formula & case & theory & remark & ¹⁷O quadrupolar coupling constant C_Q [MHz] \\
\hline
gallium zinc oxide (amorphous, 5 Ga per 1 Zn) & O atom (bonded to 3 Ga; 2.83 Å from the defect) at interstitial H (charge +1; as a hydroxyl; nearest metals Ga at 2.4 Å, Zn at 2.6 Å, Ga at 2.6 Å, Zn at 3.1 Å and Ga at 3.1 Å) & HSE06 on r2SCAN geometries & such values missed their lab check; a learned potential made the glass; includes a lasting rearrangement of the glass & 5.96 \\
indium zinc oxide (amorphous, 1 In per 5 Zn) & O atom (bonded to 4 Zn; 3.22 Å from the defect) at interstitial H (charge -1; as H on metal; nearest metals Zn at 1.6 Å, Zn at 1.7 Å, Zn at 2.9 Å, Zn at 3.2 Å and Zn at 3.2 Å) & LAK on r2SCAN geometries & such values missed their lab check; a learned potential made the glass; usually not the lowest form at this charge; includes a lasting rearrangement of the glass; the sign means little, as η is near 1 & -1.17 \\